Calculated properties

According to ωB97X-D3(BJ), the product complex of the gas-phase ligand exchange AlF3 + SiCl4 → AlClF2 + SiCl3F (singlet) has a Al-F distance (bond that the reaction breaks) of 1.97 Å, a Al-F Mayer bond order (bond that the reaction breaks) of 0.37, a Si-Cl distance (bond that the reaction breaks) of 4.27 Å, a Si-Cl Mayer bond order (bond that the reaction breaks) of 0.00, a Al-Cl distance (bond that the reaction forms) of 2.08 Å and a Al-Cl Mayer bond order (bond that the reaction forms) of 1.20.
According to ωB97X-D3(BJ), an intermediate in the gas-phase formation of RuClF4 and AlCl2F from RuF5 and AlCl3 via ligand exchange (quartet, with both the old and the new bonds, off the path) (remark: spin-contaminated) has a Al-F distance (bond that the reaction forms) of 1.78 Å and a Al-F Mayer bond order (bond that the reaction forms) of 0.64.
According to ωB97X-D3(BJ), gaseous AlF2⁻ (singlet, anion of: aluminium difluoride) has a Al-F distance (center to ligand) of 1.735 Å and a F-Al-F angle of 101 degrees.
According to ωB97X-D3(BJ), the gas-phase abstraction pathway from AlF3 + CH3 to AlF2 + CH3F has a Al-F distance (reacting bond in the first reactant) of 1.64 Å, a Al-F Mayer bond order (reacting bond in the first reactant) of 1.15 and a Hirshfeld charge on the Al in the first reactant of 0.86 e.
At the ωB97X-D3(BJ) level, the TS for the homogeneous vapor-phase exchange of ligands that converts NbF5 and Al(CH3)3 into Nb(CH3)F4 and Al(CH3)2F (step 2 of 2 on the singlet surface) shows a Al-F distance (bond that the reaction forms) of 1.73 Å and a Al-F Mayer bond order (bond that the reaction forms) of 0.76.
According to ωB97X-D3(BJ), the transition state of the gas-phase ligand exchange WF6 + Al(N(CH3)2)3 → W(N(CH3)2)F5 + Al(N(CH3)2)2F (step 2 of 2 on the singlet surface) has a Al-F distance (bond that the reaction forms) of 1.78 Å and a Al-F Mayer bond order (bond that the reaction forms) of 0.66.
At the ωB97X-D3(BJ) level, gaseous AlFI⁺ (singlet, cation of: fluoroiodoaluminium) shows a Al-F distance of 1.602 Å, a Al-I distance of 2.325 Å and a F-Al-I angle of 180 degrees.
At the ωB97X-D3(BJ) level, the reactant complex (RC) for the ligand-exchange reaction MoO2F2 + Al(C2H5)3 → MoO2(C2H5)F + Al(C2H5)2F in the gas phase (multiplicity = 1) shows a Al-F distance (bond that the reaction forms) of 3.59 Å and a Al-F Mayer bond order (bond that the reaction forms) of 0.00.